2H-tungsten(IV) selenide (P63/mmc, No. 194), P_Se-O_Se associate, 2H polytype, at the measured lattice, charge -1, C3v symmetry, local vibrational mode: the 3rd highest of 5 | r2SCAN | harmonic frequency ω: 403 1/cm | harmonic vibrational frequency with ¹⁸O substituted for ¹⁶O at the defect O atom: 401 1/cm
α-cristobalite SiO2(101) with a single-silanol density of 4.9 nm⁻², band of the antisymmetric Ru-C stretch of C bonded to O and Ru (one mode per cell) at the reacting site after the step O-Ru(C5H5)(CO)2* + H2O → O-Ru(OH)(CO)2* + CpH (earlier: RuCpEt(CO)2 binds at O-H and loses Et as C2H6), 1.6 nm² cell | rev-vdW-DF2 (remark: such values missed their lab check in r2SCAN+rVV10; the product may have lower forms; less sure, as it couples to atoms that were held) | harmonic frequency ω: 525 1/cm
4H-carborundum, C_Si-B_Si associate, 4H polytype, charge 0, C1 symmetry, local vibrational mode: the 3rd highest of 5 found about its light atoms, mostly of atoms other than the defect's C and B, in a phonon gap | RPBE at r²SCAN's lattice (remark: its lab check passed, but had no case like this; further local modes may be missing) | harmonic frequency ω: 695 1/cm
Ir(111) with no preadsorbed species, band of the up-and-down vibration of H bonded to three Ir (one mode per cell) at the reacting site before the step NMe2* + H* → HNMe2 (earlier: HNMe2 dissociates at a bond to H), 1.0 nm² cell | rev-vdW-DF2 (remark: such values missed their lab check in r2SCAN+rVV10) | harmonic frequency ω: 1182 1/cm
zinc blende aluminium arsenide, Vac_As-C_As associate, charge 0, Cs symmetry, local vibrational mode: the 10th highest of 11 found about its light atoms, mostly of atoms other than the defect's C, in a phonon gap | r2SCAN (remark: its lab check passed, but had no case like this; the defect has a further local mode, which wasn't calculated) | harmonic frequency ω: 260 1/cm | ω_harm (¹²C → ¹³C at the defect's C): 258 1/cm
NH2/NH-terminated β-Si3N4(0001) (6.0 NH2 nm⁻², 6.0 NH nm⁻²), band of the scissor of NH2 bonded to Si (the lower in wavenumber of 2 such; 2 modes per cell) at the reacting site after the step Ru(chd)(CO)3 → Ru(chd)(CO)2* + CO (chd = 1,3-cyclohexadiene), 1.5 nm² cell | PBEsol (remark: such values missed their lab check in r2SCAN+rVV10; the product may have lower forms) | intensity-weighted centroid of the harmonic frequencies: 1444 1/cm
HfO2 (hafnium(IV) oxide) (Pca21, No. 29), Sr_Hf-C_O associate, charge +1, at a 3-fold site of O, C1 symmetry, local vibrational mode: the 2nd highest of 2, an asymmetric O-C-O stretch | RPBE at r²SCAN's lattice (remark: its lab check passed, but had no case like this) | harmonic frequency ω: 966 1/cm
Ru(0001) with no preadsorbed species, band of the bend of CH bonded to two C and Ru (the 6th highest in wavenumber of 6 such; 3 modes per cell) at the reacting site before the step C5H5* → C5H4* + H* (earlier: Cp is adsorbed alone), 1.0 nm² cell | r²SCAN+rVV10 (remark: such values missed their lab check in r2SCAN+rVV10) | intensity-weighted centroid of the harmonic frequencies: 747 1/cm | harmonic wavenumber with deuterium substituted for hydrogen: 555 1/cm
MgO (magnesium monoxide) (Fm-3m, No. 225), N_O defect, charge +4, Cs symmetry, local vibrational mode: the 2nd highest of 4, an asymmetric O-N-O stretch | r2SCAN (remark: its lab check passed, but had no case like this) | harmonic frequency ω: 853 1/cm | harmonic wavenumber after ¹⁴N → ¹⁵N isotopic substitution at the defect N atom: 839 1/cm
zinc blende gallium monophosphide (F-43m, No. 216), P_Ga defect, charge 0, C3v symmetry, local vibrational mode: the 3rd highest of 3, mostly of atoms other than the defect's P, in a phonon gap | r2SCAN (remark: its lab check passed, but had no case like this) | harmonic frequency ω: 306 1/cm | harmonic wavenumber for a supercell of 64 lattice sites with single-k-point sampling: 306 1/cm
Al(111) with no preadsorbed species, band of the antisymmetric Mo-C stretch of C bonded to Mo and O (3 modes per cell) at the reacting site after the step Mo(CO)6 → Mo(CO)5* + CO*, 1.1 nm² cell | PBEsol (remark: such values missed their lab check in r2SCAN+rVV10; the product may have lower forms) | intensity-weighted centroid of the harmonic frequencies: 404 1/cm
Si0.5Ge0.5(100), with OH on each dimer's Si and H on its Ge, on alternate sides of the row, band of the bend of OH bonded to Si (mixed with the Si-O stretch of OH bonded to Si; motion of the slab's own bonds; one mode per cell), 1.2 nm² cell | rev-vdW-DF2 (remark: one random arrangement of the alloy) | harmonic frequency ω: 859 1/cm
zinc-blende ZnS(110) with 1 ML of H2S (one per surface Zn), one-third dissociated into SH and H, band of the less bonded S-H stretch of hydrogen-bonded SH2 bonded to Zn (one mode per cell), 1.2 nm² cell | r²SCAN+rVV10 | harmonic frequency ω: 2428 1/cm | harmonic wavenumber with deuterium substituted for hydrogen: 1743 1/cm
Rh(111) with no preadsorbed species, band of the C-C stretch of CH bonded to two C and Co (mixed with the bend of CH bonded to two C and Co; the higher in wavenumber of 2 such; 2 modes per cell) at the reacting site after the step CoCp(CO)2 → Co(C5H5)(CO)* + CO*, 1.0 nm² cell | r²SCAN+rVV10 (remark: such values missed their lab check in r2SCAN+rVV10; the product may have lower forms) | intensity-weighted centroid of the harmonic frequencies: 1367 1/cm | harmonic wavenumber with deuterium substituted for hydrogen: 1334 1/cm
bare Mo(110), band of the C-H stretch of CH3 bonded to three Mo (one mode per cell) at the reacting site after the step AlMe2(OiPr) → AlMe(OiPr)* + Me*, 1.1 nm² cell | rev-vdW-DF2 (remark: such values missed their lab check in r2SCAN+rVV10; the product may have lower forms) | harmonic frequency ω: 2793 1/cm
amorphous InGaZnO4 with 6.9 OH/nm², band of the O-H stretch of OH bonded to two Zn (one mode per cell) at the reacting site before the step O-H* + AlMe3 → O-AlMe2* + CH4, 1.2 nm² cell | rev-vdW-DF2 (remark: such values missed their lab check in r2SCAN+rVV10; one small patch, and a learned potential made the glass) | harmonic frequency ω: 3507 1/cm